Calculated properties

amorphous Ga-Zn mixed oxide with a molar Ga-to-Zn ratio of 5:1, Zn atom (neighbours O at 1.88, 1.91, 2.01 and 2.31 Å; nearest metal Ga at 2.89 Å; 2.7 Å from the defect) at interstitial H (charge +1; as a hydroxyl; nearest metals Ga at 2.4 Å, Ga at 2.4 Å, Ga at 2.6 Å, Zn at 2.7 Å and Zn at 3.1 Å) / r2SCAN (remark: not checked against measurements; a learned potential made the glass; without the cell's charged background, about 0.2 eV higher per unit of positive charge; with the core hole its sign may differ) / initial-state contribution to the Zn 1s binding energy shift from the average over Zn atoms in the defect-free film: 0.88 eV / initial-state zinc 1s core-electron binding energy minus that of the same atom without the defect: 0.98 eV
reaction Ni(iPr-dad)2* → Ni(CH3CH(CH3)NCHCHNC(CH3)CH3)(iPr-dad)* + H* on Ni/Si-terminated NiSi(111) precovered with 3.9 CH3 per nm², 1.54 nm² cell, iPr-dad: 1,4-diisopropyl-1,4-diazabutadiene / RPBE//rev-vdW-DF2 (remark: any barrier to entering the layer is left out) / TS energy vs. gas-phase reactant: 2.09 eV
aqueous acid–base equilibrium [Ni(CH2N5)2(H2O)4] ⇌ H⁺ + [Ni(CH2N5)2(OH)(H2O)3]⁻, ligand, in any protonation state: 5-aminotetrazolate / r2SCAN-D4/SMD//B3LYP-D4 with no outer waters and a literature proton hydration energy (remark: the same calculation in ωB97M-V/SMD missed its lab check; the method's mean absolute error on like measurements is 4.0 log units; a species may have a lower form) / acid dissociation exponent at 25 °C: 14.1
reaction of Si(NH2)(OH)2-NHSiH3 (Si3N4 cluster model) with two HF in water to break the Si–N bond, 3 additional explicit water molecules, 1 M preassociated etchant, associative pathway / r2SCAN-D4/SMD//B3LYP-D4 (remark: this method missed its lab check) / free energy of the pre-reaction complex with respect to the isolated reactants at 25 °C: -20.3 kJ/mol / ΔG at 25 °C from the separated reactants to the first transition state (Si–F bond formation with hydrogen transfer): 1.6 kJ/mol / ΔG of the first intermediate (adduct) vs. separated reactants at 25 °C: -47.1 kJ/mol / Gibbs free energy of TS2 (2 H transfers) relative to the separated reactants at 25 °C: -30.3 kJ/mol / Gibbs free energy of the second intermediate (adduct) relative to the separated reactants at 25 °C: -61.9 kJ/mol / Gibbs free energy of the product complex relative to the separated reactants at 25 °C: -99.5 kJ/mol
SiGe:Zn (F-43m, N_Zn = 3.7×10²⁰ cm⁻³, 1.56% of Si sites), ordered alloy, neutral dopants in a periodic supercell, undoped r2SCAN lattice parameters, without SOC / LAK on r2SCAN geometries (remark: not checked against measurements) / E_v(doped) − E_v(undoped) for the lowest sublevel of the split edge: -0.322 eV / spectral weight carried by the lowest component of the split valence band maximum: 27 % / doping-induced shift of the second-lowest sublevel of the split valence band edge: 0.219 eV / spectral weight of the second-lowest sublevel of the split valence band edge: 71 %
reaction Ru(C6H6)(chd)* → Ru(C6H6)* + chd* on Ru(10-15) precovered with 5.9 NH per nm², 1.69 nm² cell, chd: 1,3-cyclohexadiene / harmonic transition-state theory on r2SCAN+rVV10//rev-vdW-DF2 (remark: the same calculation in rev-vdW-DF2 missed its lab check on clean surfaces' barriers; the layer rearranges into a higher form than its reference, and a lower one may exist; the barrier may be far too high, as the path may not begin at the reactant's lowest pose; the search may have missed a lower arrangement of the layer; DFT didn't follow the whole path; may be too fast, as any rise to the separated fragments isn't counted) / 200 °C forward rate constant, log10(k/s⁻¹): 3.5 / 300 °C forward rate constant, log10(k/s⁻¹): 5.1 / 400 °C forward rate constant, log10(k/s⁻¹): 6.2
4H-SiC, vacancy-B pair (V_Si–B_C), hh configuration (C at an h site, Si at an h site), magnetic moment 0 μB in charge state +1 and 1 μB in charge state 0 / HSE06 (remark: one charge is never the lowest (negative U); the same atoms are lower as another defect; the spin is unsure; it has rearranged away from the named sites) / mass-weighted atomic displacement between the relaxed +1 and 0 charge states: 1.66 amu^½ Å / maximum atomic displacement between charge states +1 and 0: 0.19 Å
extra Ag atom in hydrogenated amorphous silicon carbide (SiC:H) with 42% H, 0 charge state, average over supercells / HSE06 on r2SCAN geometries (remark: not checked against measurements; the glass is a bond-switching model; charge or spin leaves the guest in some cells) / E_m for migration 10 Å away from the lowest-energy site: 1.21 eV
NH3 adsorbed on Ir(111) precovered with 6.8 CN per nm², 1.03 nm² cell / RPBE//rev-vdW-DF2 (remark: the same calculation in rev-vdW-DF2 missed its lab check on clean surfaces; the search may have missed a lower arrangement of the layer) / binding energy to the surface (negative if bound): -1.48 eV / shift in adsorption energy vs. the clean surface (positive if weaker): -0.74 eV
amorphous oxide with a metal composition of In:Ga:Zn = 1:3:2, O atom (bonded to 2 Ga and 1 Zn; 2.79 Å from the defect) at an O vacancy (charge +2; the missing O was bonded to 2 Ga and 1 Zn; nearest metals Ga at 1.9 Å, Zn at 2.6 Å, Ga at 2.6 Å, Ga at 3.3 Å and Zn at 3.4 Å) / r2SCAN (remark: such values missed their lab check; a learned potential made the glass) / C_Q (e²qQ/h) of ¹⁷O: 5.23 MHz / electric field gradient asymmetry parameter: 0.28
alpha-quartz SiO2 [P3_221], vacancy-C pair (V_O–C_Si), net magnetization 1 μB (q = +1), 0 μB (q = 0), metastable geometry for q = +1 / HISS (remark: one charge is never the lowest (negative U); such values missed their lab check) / lattice relaxation energy in charge state +1, starting from the relaxed structure of charge state 0: 3.63 eV / lattice relaxation energy in charge state 0, starting from the relaxed structure of charge state +1: 3.39 eV
tetragonal SrTiO3 [I4/mcm], Os on Ti's site, charge +2, spin 1, about C1 symmetry, nucleus: O with 1 Os at 1.87 Å, 1 Ti at 2.15 Å and 2 Sr at 2.72 to 2.73 Å, 1.87 Å from the atom with the most spin, mean of 2 alike / HSE06 (remark: some of the distortion may be the host's own) / N_p↑ − N_p↓ in the atom's PAW sphere: 0.068 electrons
m-ZrO2, C at an interstitial site, net magnetization 0 μB (q = 0), 1 μB (q = -1), metastable geometry for q = 0 / HSE06 + one-dimensional multiphonon theory (remark: one charge is never the lowest (negative U); the host also self-traps holes; from an extrapolated curve; other routes probably dominate; depends on where the coupling is taken; such values missed their lab check badly, and real capture can be far faster) / hole-capture cross section of the -1 charge state at 300 K, direct multiphonon process: 5.3e-22 cm² / hole-capture cross section of the -1 charge state at 150 K, direct multiphonon process: 8.5e-23 cm² / hole-capture cross section of the -1 charge state at 450 K, direct multiphonon process: 5.8e-21 cm² / hole capture coefficient C_p at 300 K by direct multiphonon capture, initial charge state -1: 3.4e-15 cm³/s / local Arrhenius activation energy of the cross-section for capturing a hole at charge -1, near 300 K: 0.12 eV
gaseous Mo(iPrCp), name: (isopropylcyclopentadienyl)molybdenum / G0W0@ωB97X-D3(BJ)//ωB97X-D3(BJ) (remark: not checked against measurements) / binding energy of the occupied level numbered 7 from the HOMO, degenerate sets counted once: 9.2 eV / binding energy of the occupied level numbered 8 from the HOMO, degenerate sets counted once: 9.5 eV / binding energy of the occupied level numbered 9 from the HOMO, degenerate sets counted once: 11.7 eV / binding energy of the occupied level numbered 10 from the HOMO, degenerate sets counted once: 11.7 eV / binding energy of the occupied level numbered 11 from the HOMO, degenerate sets counted once: 12.0 eV / binding energy of the occupied level numbered 12 from the HOMO, degenerate sets counted once: 12.9 eV
BN [F-43m], vacancy of N, net spin 1 μB at charge 0 and 0 μB at charge -1 / DD-r2SCAN (remark: a lower electronic state was found; such values missed their lab check) / vertical optical ionization energy, electron to the conduction band, initial charge state -1: 3.31 eV / E_em for hole capture at q = -1 (vertical, if radiative): 3.37 eV / Franck-Condon photoionization energy for hole release from charge 0: 6.64 eV
gaseous MoCl4(NEtMe), name: tetrachloro(ethylmethylamido)molybdenum / binary-encounter-Bethe (BEB) theory on G0W0 levels//ωB97X-D3(BJ) (remark: not checked against measurements) / total cross section for ionization by electron impact at 10 eV: 0.0915 Å² / total cross section for ionization by electron impact at 12 eV: 1.21 Å² / total cross section for ionization by electron impact at 15 eV: 4.94 Å² / total cross section for ionization by electron impact at 20 eV: 12.0 Å² / total cross section for ionization by electron impact at 30 eV: 21.5 Å² / total cross section for ionization by electron impact at 50 eV: 28.9 Å²